Computed values

Q: What does r2SCAN meta-GGA give for Fe substituting for Pd (13-fold site) in Pd6Sn2Te (P-62m) (1 in 18)?
A: The electronic DOS in a window of about ±0.4 eV centered on the Fermi energy is 0.379 states/eV per atom, the spin polarisation of the electronic states near the Fermi level is -5.70 %, the net μ_spin per cell is 2.402 Bohr magnetons and the largest local spin magnetic moment μ_spin is 2.970 Bohr magnetons.

Q: What does HSE06 hybrid DFT give for a neutral La self-interstitial (La_i) in La9ScSn2 (No. 123) (simulation box of 24 atoms)?
A: The electronic DOS in a window of about ±0.4 eV centered on the Fermi energy is 0.877 states/eV per atom.

Q: What does HSE06 hybrid DFT give for YScPd (No. 157)?
A: The electronic DOS in a window of about ±0.4 eV centered on the Fermi energy is 0.815 states/eV per atom.

Q: What does vdW-DF3-opt1 give for Cd3Sn2PbAs3Sb3 (No. 8)?
A: The electronic DOS in a window of about ±0.4 eV centered on the Fermi energy is 0.164 states/eV per atom.

Q: What does OFR2 give for HfZrPtAu (No. 99)?
A: The electronic DOS in a window of about ±0.4 eV centered on the Fermi energy is 0.699 states/eV per atom and the mixing enthalpy with respect to P4mm HfZrAu2 and P4mm HfZrPt2 is 9.842 meV/atom.

Task: estimate the r2SCAN meta-GGA result for a substitutional Sn impurity at the Al site (SnAl) in Ni4Al (No. 12) (1 out of 6).
Answer: electronic DOS in a window of about ±0.4 eV centered on the Fermi energy 1.269 states/eV per atom

Task: estimate the HSE12 result for LuAgSn (No. 189).
Answer: electronic DOS in a window of about ±0.4 eV centered on the Fermi energy 0.107 states/eV per atom

Task: estimate the GGA-PBEsol result for Si substituting for Ge in Sc4Ru7Ge6 (Im-3m) (1 in 12).
Answer: electronic DOS in a window of about ±0.4 eV centered on the Fermi energy 0.741 states/eV per atom

Task: estimate the r2SCAN meta-GGA result for a substitutional F impurity at the N site (FN) in CaRhN (No. 123) (1 out of 8).
Answer: electronic DOS in a window of about ±0.4 eV centered on the Fermi energy 0.477 states/eV per atom

Q: What does GGA-PBEsol give for the neutral Ni vacancy (VNi) in Pd3Ni (No. 123) (simulation box of 32 atoms)?
A: The electronic DOS in a window of about ±0.4 eV centered on the Fermi energy is 1.475 states/eV per atom, the spin polarisation of the electronic states near the Fermi level is -32.93 %, the net μ_spin per cell is 12.88 Bohr magnetons and the largest local spin magnetic moment μ_spin is 0.940 Bohr magnetons.

Q: What does r2SCAN meta-GGA give for NpSbSe (P4/nmm)?
A: The electronic DOS in a window of about ±0.4 eV centered on the Fermi energy is 0.359 states/eV per atom, the spin polarisation of the electronic states near the Fermi level is 80.88 % and the largest local spin magnetic moment μ_spin is 3.758 Bohr magnetons.

Q: What does r2SCAN meta-GGA give for a substitutional Mo impurity at the W site (MoW) (next to 4 Ta and 4 W) in Ta2W5 (No. 166) (1 out of 20)?
A: The electronic DOS in a window of about ±0.4 eV centered on the Fermi energy is 0.396 states/eV per atom.